Relaxed structures from a DFT study of one N2 molecule in amorphous ZrSiO4

They can include metastable forms, forms that only their symmetry keeps from distorting, and reference structures, such as a clean host or a free molecule. Many lattices were held, and may come from another functional. Learned potentials proposed many of the starting structures, and made any amorphous part.

A cell of the film (72 O, 18 Si and 18 Zr atoms), relaxed in r2SCAN+rVV10:
108
Lattice="10.8453 0.2097 0.1719 0.2125 11.2093 -0.0007 0.1742 0.0019 11.5786" pbc="T T T"
O 3.479 1.135 0.204
Zr 4.074 7.791 0.274
O 3.288 9.599 0.428
O 9.499 1.056 0.482
Zr 7.197 10.309 0.735
Zr 10.471 5.283 0.786
O 1.126 0.122 0.854
O 6.035 8.744 0.942
Si 2.948 11.109 0.927
O 6.775 1.114 1.115
O 10.233 7.299 1.067
O 1.307 4.847 1.544
Si 10.47 0.368 1.58
O 10.021 10.067 1.589
O 7.84 5.521 1.855
O 4.927 2.472 2.035
Zr 6.586 7.126 1.982
O 4.542 6.89 2.13
Si 9.961 8.505 2.071
O 8.376 8.455 2.541
O 3.403 11.049 2.49
O 9.954 4.513 2.719
O 6.748 10.515 2.885
O 10.311 1.092 3.003
Si 8.372 4.567 3.047
Zr 6.447 1.343 3.072
O 7.551 3.159 3.216
Si 4.308 3.262 3.299
O 11.018 8.436 3.318
O 2.719 3.193 3.418
Zr 1.136 4.378 3.477
O 4.997 4.705 3.627
O 3.676 8.626 3.835
Si 3.258 10.157 3.824
O 6.318 7.582 4.085
Zr 4.263 6.726 4.229
Zr 8.005 9.817 4.347
O 1.681 10.172 4.302
O 2.395 5.777 4.356
O 7.859 0.696 4.47
O 5.189 2.399 4.481
Si 0.444 9.158 4.458
O 8.121 5.172 4.565
O 10.778 3.186 4.787
O 10.002 10.354 4.837
O 4.16 11.085 4.822
Zr 9.739 1.36 4.948
Zr 6.509 3.871 5.204
O 10.686 5.982 5.291
O 8.883 8.052 5.395
O 0.561 8.091 5.706
O 8.369 2.901 5.842
O 5.753 5.598 5.82
O 2.417 1.822 5.997
Zr 7.026 7.137 6.002
O 7.121 9.838 6.113
Si 3.439 0.56 6.178
Zr 9.785 4.282 6.18
O 3.605 7.148 6.22
Si 10.014 7.22 6.229
Zr 1.799 6.269 6.355
O 1.284 4.197 6.546
O 10.437 1.206 6.893
O 8.687 6.157 6.937
O 2.889 10.58 6.949
O 4.684 1.123 7.029
Si 2.114 2.944 7.151
O 6.182 3.289 7.203
O 6.008 7.73 7.491
O 7.639 0.812 7.639
Si 7.459 10.45 7.602
O 10.784 6.898 7.721
O 3.562 3.39 7.757
Si 4.905 2.49 7.865
O 9.318 3.894 8.123
Si 0.16 1.066 8.232
O 8.755 9.644 8.186
O 1.259 2.266 8.338
O 2.435 6.1 8.259
Zr 4.287 7.226 8.314
Zr 7.733 2.551 8.536
Si 2.519 10.233 8.482
O 6.13 10.257 8.466
O 2.515 8.621 8.601
O 1.096 10.937 8.791
Zr 9.107 5.779 9.086
O 5.558 2.144 9.289
O 4.981 5.718 9.35
O 3.728 10.822 9.4
O 9.811 1.666 9.462
Zr 1.25 7.156 9.593
O 8.421 7.518 9.617
Si 9.144 8.976 9.635
O 7.419 4.84 9.73
Si 5.175 10.145 9.737
O 10.725 8.795 9.851
O 4.918 8.535 9.952
O 10.746 5.869 10.312
Si 6.002 5.222 10.512
O 7.747 2.229 10.561
O 8.542 9.854 10.84
Si 9.327 2.182 10.981
O 2.625 7.025 11.01
O 5.924 10.93 10.952
O 5.45 3.926 11.296
Zr 5.456 1.968 11.467
O 9.887 3.605 11.455
O 6.092 6.444 11.587

A cell of the film with one added N2 (2 N, 72 O, 18 Si and 18 Zr atoms), relaxed in r2SCAN+rVV10:
110
Lattice="11.8023 -0.2052 0.0199 -0.2022 11.2894 0.054 0.0179 0.0554 11.0866" pbc="T T T"
Zr 11.625 2.74 0.105
O 4.181 4.465 0.075
Zr 6.18 5.494 0.145
O 0.031 8.477 0.113
Si 11.006 9.651 0.124
O 1.639 6.091 0.346
O 9.79 6.364 0.459
O 3.801 9.007 0.672
O 9.523 9.504 0.76
Zr 8.039 8.17 0.898
O 10.012 2.034 0.958
O 0.093 10.927 0.969
Si 8.448 1.681 1.205
O 1.399 2.041 1.182
Si 4.086 4.196 1.662
O 7.343 6.278 1.653
Si 1.278 0.54 1.789
O 7.779 3.055 1.832
O 0.327 4.314 1.831
Si 1.323 5.672 1.894
O 4.607 2.713 1.968
Si 9.987 6.116 2.029
O 2.772 -0.027 2.136
O 5.152 5.309 2.122
O 8.246 0.502 2.287
O 2.625 4.517 2.285
O 11.601 6.356 2.324
O 6.869 8.612 2.527
Zr 3.791 9.385 2.556
O 9.403 7.512 2.712
O 9.465 4.825 2.82
O 2.038 6.862 2.847
O 5.167 10.812 2.832
O 0.538 0.973 3.212
Zr 4.204 1.257 3.194
Si 8.282 3.774 3.22
Zr 1.194 3.149 3.396
Zr 6.236 6.589 3.412
Zr 7.231 10.421 3.475
O 4.544 7.802 3.581
Zr 0.371 8.113 3.618
O 11.319 9.688 3.672
O 7.017 4.507 3.907
O 2.249 9.168 3.961
O 2.774 2.203 4.057
O 8.852 2.689 4.282
Si 8.974 7.889 4.304
O 8.71 9.454 4.35
Si 11.483 11.069 4.477
O 11.444 2.95 4.582
O 5.667 1.942 4.684
Zr 3.081 6.761 4.722
O 7.691 7.026 4.716
O 1.757 4.796 4.75
O 10.356 0.572 4.874
O 4.827 5.627 4.866
O 10.357 7.434 5.021
O 4.149 -0.039 5.117
Si 10.143 2.174 5.144
O 0.967 7.342 5.275
O 6.605 10.908 5.308
Zr 5.722 3.928 5.513
Si 5.6 0.571 5.623
O 0.792 11.078 5.617
Zr 2.433 10.019 5.984
Si 1.342 4.875 6.323
O 3.358 8.139 6.252
O 4.125 3.422 6.552
O 10.05 2.471 6.708
O 2.495 6.005 6.766
O 11.677 5.118 6.853
Zr 11.28 7.543 6.884
O 6.971 4.17 6.958
O 5.603 0.969 7.197
O 1.581 3.462 7.17
O 10.362 9.317 7.178
O 1.284 8.701 7.396
Si 2.428 7.499 7.626
O 3.367 10.602 7.681
Si 3.128 3.251 7.787
O 7.649 6.498 7.906
Si 4.401 0.542 8.223
Zr 10.863 3.554 8.156
Si 7.632 4.873 8.264
O 3.426 1.809 8.503
Si 9.722 9.908 8.531
O 8.632 11.118 8.489
O 9.116 4.335 8.551
O 10.616 6.926 8.609
O 6.268 8.782 8.613
O 3.619 7.718 8.749
O 3.253 4.436 8.847
O 1.488 6.719 8.903
Si 7.498 7.762 8.892
O 8.777 8.715 9.189
O 11.456 2.091 9.392
O 6.719 4.592 9.58
O 5.02 11.199 9.561
O 10.847 10.228 9.671
Zr 7.127 11.07 9.789
N 2.33 10.228 9.946
Zr 3.139 5.981 10.016
Zr 4.7 8.968 9.981
N 1.763 11.18 10.044
O 11.484 4.507 10.12
Zr 11.57 6.55 10.237
O 7.366 7.09 10.381
O 4.867 6.954 10.675
O 7.742 1.288 10.905
O 6.682 9.614 11.051

A cell of the film with one added N2 (2 N, 72 O, 18 Si and 18 Zr atoms), relaxed in r2SCAN+rVV10:
110
Lattice="11.8023 -0.2052 0.0199 -0.2022 11.2894 0.054 0.0179 0.0554 11.0866" pbc="T T T"
Zr 11.61 2.733 0.125
O 4.249 4.369 0.071
Si 11.15 9.632 0.135
Zr 6.16 5.496 0.172
O 0.123 8.43 0.207
O 1.607 6.004 0.33
O 9.705 6.471 0.411
O 3.783 9.181 0.568
Zr 8.124 8.269 0.834
O 9.667 9.535 0.8
O 0.292 10.962 0.816
O 9.99 1.994 0.936
Si 8.419 1.671 1.211
O 1.466 2.083 1.151
O 7.334 6.34 1.584
Si 1.364 0.575 1.732
Si 4.117 4.141 1.663
O 7.777 3.052 1.852
O 0.32 4.278 1.853
Si 1.303 5.63 1.883
O 4.621 2.668 2.025
Si 9.941 6.154 1.977
O 5.204 5.229 2.14
O 2.824 0.002 2.162
O 11.563 6.337 2.246
O 8.217 0.504 2.308
O 2.648 4.495 2.256
O 6.936 8.655 2.477
Zr 3.762 9.403 2.488
O 9.396 7.544 2.691
O 9.425 4.859 2.759
O 1.999 6.821 2.823
O 5.164 10.779 2.869
O 0.557 0.968 3.133
Si 8.285 3.789 3.225
Zr 4.231 1.227 3.262
Zr 1.264 3.136 3.391
Zr 6.238 6.598 3.375
O 4.548 7.797 3.485
O 11.289 9.682 3.484
Zr 7.216 10.427 3.512
Zr 0.345 8.099 3.552
O 7.017 4.505 3.926
O 2.236 9.109 3.896
O 2.785 2.162 4.122
O 8.903 2.749 4.3
Si 8.973 7.908 4.287
Si 11.437 11.039 4.336
O 8.716 9.471 4.38
O 11.489 2.973 4.515
O 10.342 0.592 4.748
Zr 3.063 6.828 4.7
O 7.686 7.039 4.681
O 5.616 1.875 4.803
O 1.821 4.798 4.754
O 4.793 5.644 4.829
O 10.366 7.441 4.98
Si 10.214 2.187 5.096
O 0.973 7.363 5.234
O 3.869 11.148 5.193
O 6.545 10.86 5.363
Zr 5.656 3.96 5.501
O 0.667 10.967 5.526
Si 5.497 0.466 5.699
Zr 2.323 9.991 6.006
Si 1.41 4.889 6.324
O 3.38 8.179 6.27
O 4.139 3.344 6.603
O 10.262 2.44 6.676
O -0.07 5.345 6.8
O 2.54 6.034 6.766
N 7.798 2.012 6.926
O 6.827 4.465 6.938
Zr 11.292 7.484 6.861
O 1.601 3.491 7.206
O 5.361 0.734 7.282
O 10.266 9.189 7.251
O 1.269 8.61 7.41
Si 2.505 7.504 7.673
Si 3.137 3.219 7.842
O 2.929 10.66 7.779
O 7.746 6.652 7.926
N 7.592 1.778 7.991
Zr 10.924 3.603 8.146
Si 7.66 5.025 8.21
O 9.112 4.356 8.334
Si 4.152 0.417 8.352
O 6.449 9.073 8.525
O 3.359 1.813 8.636
O 10.682 6.836 8.6
Si 9.776 9.787 8.662
O 8.685 10.977 8.688
O 3.314 4.442 8.848
O 3.739 7.688 8.791
O 1.554 6.719 8.948
Si 7.526 7.915 8.877
O 11.498 2.136 9.387
O 8.899 8.577 9.439
O 6.842 4.742 9.586
O 4.826 11.037 9.62
O 11.009 10.115 9.657
Zr 6.996 11.204 9.706
Zr 3.135 5.948 10.05
O 11.381 4.521 10.172
Zr 4.997 8.771 10.154
Zr 11.6 6.557 10.256
O 6.939 7.361 10.328
O 7.668 1.331 10.927
O 4.676 6.898 10.997
O 6.772 9.782 11.07

A cell of the film with one added N2 (2 N, 72 O, 18 Si and 18 Zr atoms), relaxed in r2SCAN+rVV10:
110
Lattice="11.8023 -0.2052 0.0199 -0.2022 11.2894 0.054 0.0179 0.0554 11.0866" pbc="T T T"
O 4.185 4.362 0.125
Zr 11.559 2.758 0.171
Zr 6.118 5.473 0.202
O 0.113 8.431 0.208
Si 11.104 9.615 0.152
O 1.614 5.986 0.366
O 9.718 6.454 0.411
O 3.753 9.219 0.535
Zr 8.101 8.222 0.829
O 9.63 9.489 0.828
O 0.241 10.95 0.829
O 9.964 2.039 1.041
O 1.445 2.064 1.053
Si 8.384 1.693 1.175
O 7.329 6.305 1.583
Si 1.34 0.589 1.706
Si 4.092 4.119 1.716
O 7.716 3.064 1.823
O 0.314 4.262 1.932
Si 1.304 5.615 1.919
Si 9.956 6.138 1.977
O 4.592 2.643 2.075
O 2.789 0.002 2.18
O 8.137 0.5 2.233
O 5.201 5.195 2.178
O 2.635 4.482 2.332
O 11.572 6.34 2.265
O 6.911 8.627 2.453
Zr 3.754 9.378 2.465
O 9.451 4.817 2.724
O 9.383 7.505 2.698
O 2.003 6.812 2.854
O 5.137 10.744 2.887
O 0.519 1.012 3.104
Si 8.297 3.764 3.191
Zr 4.213 1.196 3.315
Zr 6.253 6.594 3.385
Zr 1.235 3.154 3.501
O 4.546 7.766 3.459
O 11.327 9.689 3.49
Zr 7.217 10.415 3.469
Zr 0.368 8.101 3.577
O 7.077 4.522 3.932
O 2.291 9.096 3.924
O 2.753 2.122 4.155
O 8.917 2.678 4.222
Si 8.989 7.913 4.286
O 8.742 9.48 4.306
Si 11.487 11.053 4.338
O 11.497 2.934 4.689
Zr 3.091 6.802 4.719
O 7.685 7.076 4.702
O 10.4 0.564 4.844
O 5.703 1.91 4.792
O 1.813 4.785 4.824
O 4.85 5.659 4.867
O 10.382 7.46 4.992
Si 10.159 2.158 5.157
O 0.992 7.359 5.257
O 6.651 10.895 5.334
O 3.995 11.219 5.266
O 0.808 10.96 5.441
Zr 5.735 3.948 5.496
Si 5.649 0.53 5.73
Zr 2.447 9.997 5.996
O 3.431 8.159 6.273
Si 1.409 4.884 6.402
O 4.166 3.367 6.531
O 9.972 2.491 6.711
O 2.537 6.05 6.793
O -0.081 5.315 6.862
Zr 11.337 7.52 6.872
O 6.937 4.221 6.976
O 10.323 9.231 7.217
O 5.63 0.813 7.338
O 1.679 3.513 7.295
O 1.337 8.662 7.417
N 0.57 0.864 7.691
Si 2.536 7.518 7.687
O 3.185 10.664 7.729
Si 3.25 3.276 7.833
O 7.59 6.573 7.906
Zr 10.775 3.59 8.178
Si 4.328 0.473 8.335
Si 7.584 4.952 8.262
O 9.074 4.438 8.543
O 6.379 9.036 8.5
O 8.643 10.999 8.546
N 1.138 0.457 8.556
O 3.53 1.865 8.602
O 10.697 6.89 8.601
Si 9.72 9.79 8.602
O 3.495 4.514 8.809
O 3.76 7.686 8.81
Si 7.451 7.868 8.837
O 1.569 6.739 8.962
O 8.832 8.565 9.32
O 11.168 2.148 9.481
O 6.708 4.692 9.601
O 10.879 10.089 9.69
O 4.903 11.09 9.655
Zr 7.024 11.191 9.673
Zr 3.14 5.946 10.073
O 11.465 4.531 10.168
Zr 4.99 8.775 10.156
Zr 11.616 6.56 10.252
O 6.922 7.332 10.321
O 7.721 1.371 10.835
O 4.658 6.907 11.042
O 6.806 9.776 11.036

A cell of the film with one added N2 (2 N, 72 O, 18 Si and 18 Zr atoms), relaxed in r2SCAN+rVV10:
110
Lattice="11.8023 -0.2052 0.0199 -0.2022 11.2894 0.054 0.0179 0.0554 11.0866" pbc="T T T"
Zr 11.64 2.723 0.097
O 0.104 8.465 0.053
O 4.222 4.394 0.238
Zr 6.23 5.481 0.183
O 1.647 6.05 0.357
O 9.795 6.405 0.445
O 3.75 9.081 0.642
N 4.717 1.457 0.728
O 9.638 9.502 0.723
O 0.248 10.969 0.778
O 10.022 2.006 0.943
Zr 8.133 8.19 0.867
Si 8.455 1.652 1.149
O 1.487 2.069 1.129
Si 1.321 0.566 1.726
O 7.384 6.281 1.659
O 7.77 3.046 1.758
O 0.318 4.299 1.825
Si 4.107 4.393 1.858
Si 1.302 5.676 1.91
Si 9.978 6.117 2.012
O 5.028 5.68 2.1
O 2.771 -0.017 2.188
O 8.2 0.502 2.252
O 11.594 6.349 2.316
O 2.585 4.567 2.361
O 6.914 8.633 2.493
O 4.748 3.137 2.611
Zr 3.753 9.429 2.559
O 9.412 7.518 2.698
O 9.462 4.807 2.771
O 2.028 6.895 2.839
O 5.153 10.829 2.865
O 0.471 0.99 3.093
Zr 4.221 1.313 3.233
Si 8.256 3.778 3.16
Zr 1.185 3.162 3.416
Zr 6.255 6.683 3.43
O 11.308 9.692 3.517
Zr 7.215 10.429 3.479
Zr 0.368 8.117 3.606
O 4.576 7.924 3.662
O 6.996 4.541 3.829
O 2.232 9.15 3.978
O 2.684 2.084 4.069
O 8.805 2.702 4.248
Si 8.999 7.921 4.289
O 8.737 9.484 4.316
Si 11.427 11.068 4.348
O 11.401 2.958 4.539
Zr 3.088 6.839 4.738
O 7.729 7.061 4.739
O 10.307 0.576 4.769
O 5.677 1.86 4.77
O 1.771 4.764 4.79
O 4.824 5.665 4.852
O 10.392 7.453 4.975
Si 10.106 2.17 5.095
O 3.893 11.214 5.2
O 0.979 7.331 5.27
O 6.563 10.809 5.335
Zr 5.693 3.923 5.433
O 0.699 11.046 5.519
Si 5.564 0.475 5.672
Zr 2.336 10.032 6.01
O 3.346 8.187 6.303
Si 1.388 4.877 6.362
O 4.143 3.377 6.539
O 10.051 2.442 6.667
O 2.531 6.026 6.778
O 6.911 4.199 6.913
O 11.7 5.095 6.858
Zr 11.281 7.478 6.865
O 10.327 9.237 7.136
O 5.532 0.795 7.264
O 1.638 3.496 7.255
O 1.236 8.639 7.426
Si 2.441 7.504 7.671
Si 3.196 3.25 7.819
O 3.071 10.654 7.77
O 7.673 6.487 7.902
Zr 10.843 3.527 8.141
Si 7.601 4.858 8.231
Si 4.279 0.46 8.279
O 8.639 11.052 8.434
O 9.076 4.28 8.5
Si 9.745 9.857 8.499
O 3.444 1.821 8.574
O 10.637 6.865 8.603
O 6.342 8.807 8.59
O 3.605 7.766 8.818
O 3.425 4.435 8.873
O 1.536 6.647 8.928
Si 7.539 7.751 8.885
O 8.835 8.669 9.225
O 11.444 2.078 9.379
O 6.715 4.61 9.576
O 10.905 10.209 9.584
O 4.93 11.036 9.553
Zr 7.102 11.039 9.677
O 11.455 4.484 10.121
Zr 3.17 5.941 10.058
Zr 4.809 8.882 10.067
Zr 11.601 6.53 10.228
O 7.354 7.105 10.385
O 4.882 6.897 10.698
O 7.79 1.226 10.832
N 5.092 1.977 10.87
O 6.74 9.636 11.031
Si 11.128 9.713 11.124

A cell of the film with one added N2 (2 N, 72 O, 18 Si and 18 Zr atoms), relaxed in r2SCAN+rVV10:
110
Lattice="11.8023 -0.2052 0.0199 -0.2022 11.2894 0.054 0.0179 0.0554 11.0866" pbc="T T T"
Zr 11.537 2.824 0.074
Zr 5.977 5.497 0.091
O 1.457 6.161 0.293
O 3.721 9.29 0.381
O 9.816 6.585 0.485
Si 11.109 9.503 0.545
O 0.029 11.15 0.741
Zr 8.051 8.157 0.793
O 9.922 2.063 0.864
O 9.538 9.51 0.902
Si 8.358 1.682 1.1
O 1.374 2.135 1.104
O 0.232 8.609 1.235
O 7.275 6.278 1.461
Si 4.008 4.131 1.609
Si 1.221 0.639 1.691
O 0.274 4.313 1.738
O 7.662 3.011 1.784
O 4.476 2.64 1.943
Si 1.236 5.704 1.859
Si 9.96 6.134 2.044
O 2.667 0.003 2.084
O 5.134 5.187 2.075
O 8.16 0.477 2.157
O 2.558 4.549 2.2
Zr 3.655 9.371 2.339
O 6.857 8.593 2.388
O 11.53 6.224 2.504
O 9.361 4.786 2.636
O 2.021 6.919 2.704
O 9.322 7.485 2.736
O 5.039 10.735 2.778
O 0.431 1.047 3.108
Si 8.21 3.754 3.14
Zr 4.111 1.209 3.21
Zr 1.158 3.19 3.334
Zr 6.182 6.592 3.293
O 4.487 7.799 3.346
Zr 0.338 8.259 3.393
Zr 7.145 10.412 3.36
O 11.21 9.784 3.685
O 6.986 4.536 3.84
O 2.237 9.207 3.86
O 2.682 2.181 4.039
O 8.837 2.715 4.213
Si 8.881 7.911 4.312
O 8.61 9.477 4.3
Si 11.65 -0.111 4.395
O 11.424 3.073 4.528
O 1.836 4.836 4.645
Zr 3.017 6.832 4.599
O 5.554 2.006 4.714
O 7.558 7.073 4.665
O 4.782 5.688 4.764
O 10.392 0.717 4.977
O 4.133 -0.019 5.125
O 0.946 7.368 5.09
O 10.243 7.464 5.06
Si 10.127 2.332 5.156
O 6.595 11.02 5.185
Zr 5.665 4.001 5.453
O 0.82 11.147 5.511
Si 5.576 0.609 5.621
Zr 2.405 10.036 5.932
Si 1.449 4.818 6.226
O 3.402 8.164 6.164
O 9.973 2.803 6.676
O -0.024 5.301 6.684
O 2.503 6.029 6.725
Zr 11.369 7.349 6.739
O 4.284 3.601 6.787
O 7.024 4.222 6.81
O 1.725 3.369 6.935
O 5.594 0.864 7.224
O 1.309 8.657 7.267
O 10.394 9.004 7.431
Si 2.522 7.532 7.558
O 3.221 10.606 7.677
Si 3.121 3.237 7.827
O 7.539 6.54 7.838
N 0.421 0.33 8.228
Zr 10.661 3.958 8.183
Si 7.435 4.916 8.2
Si 4.351 0.453 8.253
O 10.631 6.457 8.435
O 6.533 9.097 8.44
O 3.47 1.797 8.512
O 8.826 4.341 8.748
O 3.749 7.628 8.692
Si 7.435 7.805 8.8
O 2.855 4.354 8.948
O 1.469 6.881 8.901
Si 9.909 9.416 8.888
N 1.195 0.202 9.016
O 9.046 10.765 9.066
O 11.381 2.445 9.271
O 6.349 4.748 9.395
O 8.852 8.262 9.466
O 4.987 11.068 9.536
Zr 7.144 11.101 9.657
Zr 2.99 5.98 10.011
Zr 4.945 8.792 10.045
O 11.136 9.118 10.005
Zr 11.508 6.651 10.164
O 6.753 7.33 10.236
O 11.285 4.704 10.252
O 7.661 1.35 10.778
O 4.514 6.94 11
O 6.793 9.74 11.009
O 4.114 4.449 11.105

A cell of the film with one added N2 (2 N, 72 O, 18 Si and 18 Zr atoms), relaxed in r2SCAN+rVV10:
110
Lattice="11.8023 -0.2052 0.0199 -0.2022 11.2894 0.054 0.0179 0.0554 11.0866" pbc="T T T"
Zr 11.63 2.78 0.08
Zr 6.097 5.468 0.122
O 1.55 6.177 0.314
O 3.802 9.254 0.402
O 9.925 6.547 0.52
Si 11.217 9.488 0.569
O 0.131 11.148 0.724
Zr 8.142 8.136 0.844
O 10.017 2.037 0.913
O 9.642 9.484 0.914
O 1.471 2.122 1.134
Si 8.459 1.662 1.189
O 0.34 8.613 1.286
O 7.372 6.26 1.512
Si 4.105 4.12 1.609
Si 1.313 0.616 1.699
O 0.373 4.312 1.718
O 7.757 3.009 1.83
O 4.566 2.622 1.915
Si 1.327 5.703 1.873
O 2.758 -0.025 2.067
O 5.226 5.168 2.099
Si 10.057 6.123 2.085
O 2.656 4.544 2.195
O 8.252 0.472 2.265
Zr 3.718 9.339 2.362
O 11.626 6.204 2.546
O 6.96 8.567 2.454
O 9.433 4.799 2.696
O 2.115 6.909 2.728
O 9.427 7.49 2.764
O 5.115 10.708 2.776
O 0.542 1.013 3.122
Zr 4.192 1.186 3.169
Si 8.28 3.765 3.185
Zr 1.274 3.177 3.305
Zr 6.263 6.567 3.337
O 4.574 7.788 3.387
Zr 0.411 8.251 3.423
Zr 7.198 10.383 3.422
O 11.257 9.773 3.675
O 7.037 4.511 3.885
O 2.289 9.198 3.875
O 2.789 2.177 4.029
O 8.916 2.739 4.257
Si 8.965 7.902 4.342
Si 11.712 -0.132 4.391
O 11.508 3.091 4.435
O 8.668 9.465 4.376
Zr 3.096 6.829 4.629
O 5.601 1.952 4.701
O 1.941 4.819 4.659
O 7.664 7.03 4.689
O 4.853 5.662 4.803
O 10.465 0.731 4.937
Si 10.25 2.349 5.116
O 1.034 7.361 5.122
O 10.336 7.47 5.083
O 3.897 11.228 5.138
O 6.535 10.916 5.238
Zr 5.695 3.956 5.486
Si 5.523 0.556 5.609
O 0.821 11.11 5.564
Zr 2.418 10.017 5.979
Si 1.546 4.815 6.236
O 3.469 8.168 6.197
O 10.229 2.822 6.643
N 8.271 1.313 6.692
O 0.078 5.32 6.688
O 2.607 6.012 6.745
O 4.319 3.542 6.828
O 7.061 4.195 6.838
Zr 11.445 7.336 6.767
O 1.764 3.37 6.977
O 5.448 0.89 7.175
O 1.37 8.616 7.309
O 10.474 9.006 7.478
Si 2.605 7.511 7.589
N 7.966 1.104 7.738
O 3.164 10.608 7.747
Si 3.154 3.203 7.883
O 7.674 6.497 7.877
Zr 10.837 3.926 8.197
Si 7.561 4.869 8.212
Si 4.34 0.434 8.298
O 10.723 6.431 8.46
O 6.67 9.06 8.493
O 3.456 1.774 8.615
O 8.966 4.251 8.677
O 3.839 7.608 8.718
Si 7.564 7.761 8.844
O 1.562 6.85 8.926
O 2.913 4.344 8.985
Si 10.027 9.381 8.956
O 9.183 10.721 9.232
O 11.509 2.368 9.284
O 6.529 4.694 9.453
O 8.978 8.214 9.524
O 5.084 11.043 9.509
Zr 7.258 11.071 9.762
Zr 3.088 5.974 10.039
O 11.281 9.088 10.034
Zr 5.056 8.761 10.084
O 11.404 4.658 10.249
Zr 11.6 6.619 10.183
O 6.878 7.281 10.273
O 7.738 1.306 10.888
O 4.63 6.916 11.021
O 4.23 4.439 11.107
O 6.838 9.671 11.089

A cell of the film (72 O, 18 Si and 18 Zr atoms), relaxed in r2SCAN+rVV10:
108
Lattice="11.8023 -0.2052 0.0199 -0.2022 11.2894 0.054 0.0179 0.0554 11.0866" pbc="T T T"
Zr 11.619 2.73 0.11
O 4.197 4.443 0.092
O 0.076 8.47 0.065
Zr 6.2 5.493 0.163
O 1.637 6.062 0.348
O 9.781 6.394 0.445
O 3.653 9.12 0.577
O 9.61 9.514 0.732
O 0.23 10.959 0.808
Zr 8.098 8.201 0.873
O 10.006 2 0.958
O 1.447 2.073 1.145
Si 8.435 1.667 1.194
O 7.359 6.293 1.648
Si 1.32 0.564 1.727
Si 4.097 4.18 1.681
O 7.78 3.052 1.821
O 0.325 4.303 1.844
Si 1.321 5.66 1.896
O 4.601 2.701 2.039
Si 9.979 6.125 2.014
O 5.175 5.288 2.132
O 2.786 -0.004 2.164
O 8.191 0.492 2.276
O 2.634 4.517 2.295
O 11.595 6.355 2.303
O 6.902 8.629 2.499
Zr 3.727 9.383 2.505
O 9.407 7.526 2.697
O 9.458 4.831 2.8
O 2.029 6.861 2.839
O 5.122 10.768 2.88
O 0.518 0.978 3.129
Si 8.283 3.774 3.21
Zr 4.205 1.24 3.268
Zr 1.209 3.148 3.404
Zr 6.239 6.602 3.397
O 4.538 7.804 3.515
Zr 7.201 10.419 3.495
Zr 0.363 8.109 3.603
O 11.312 9.689 3.561
O 7.02 4.503 3.907
O 2.249 9.148 3.961
O 2.748 2.165 4.102
O 8.861 2.694 4.273
Si 8.975 7.905 4.287
O 8.71 9.469 4.345
Si 11.465 11.062 4.386
O 11.455 2.943 4.576
Zr 3.081 6.804 4.72
O 7.694 7.038 4.702
O 10.349 0.569 4.812
O 5.658 1.916 4.771
O 1.778 4.793 4.761
O 4.829 5.655 4.871
O 10.364 7.444 4.99
Si 10.151 2.164 5.128
O 0.968 7.342 5.265
O 6.581 10.887 5.348
O 3.918 11.236 5.268
Zr 5.717 3.946 5.514
O 0.754 11.046 5.542
Si 5.58 0.54 5.711
Zr 2.385 10.032 6.039
Si 1.368 4.887 6.333
O 3.358 8.174 6.273
O 4.141 3.39 6.564
O 10.075 2.443 6.698
O 11.69 5.114 6.844
O 2.512 6.029 6.762
Zr 11.273 7.518 6.869
O 6.959 4.187 6.964
O 1.609 3.495 7.215
O 10.325 9.279 7.153
O 5.544 0.858 7.304
O 1.258 8.666 7.408
Si 2.438 7.503 7.651
Si 3.16 3.273 7.819
O 3.146 10.635 7.825
O 7.669 6.505 7.909
Zr 10.878 3.542 8.149
Si 4.288 0.512 8.326
Si 7.643 4.88 8.263
O 9.123 4.319 8.524
Si 9.722 9.888 8.516
O 8.615 11.085 8.48
O 3.416 1.854 8.59
O 10.63 6.892 8.598
O 6.308 8.819 8.587
O 3.348 4.495 8.828
O 3.623 7.751 8.785
O 1.515 6.692 8.916
Si 7.516 7.776 8.886
O 8.817 8.686 9.218
O 11.463 2.086 9.393
O 6.744 4.61 9.591
O 10.886 10.227 9.603
O 4.934 11.15 9.635
Zr 7.081 11.103 9.738
Zr 3.155 5.989 10.044
Zr 4.766 8.938 10.033
O 11.465 4.495 10.13
Zr 11.583 6.542 10.229
O 7.334 7.122 10.381
O 4.854 6.965 10.769
O 7.734 1.288 10.883
O 6.707 9.649 11.034
Si 11.101 9.719 11.138
